Calculations on Cs2AgAlF6 in R-3m, rhombohedral with r2SCAN+rVV10 (remark: with a line 81% as strong at 77 cm⁻¹) yield a frequency ω of the phonon with the highest Raman intensity of 506 cm^-1.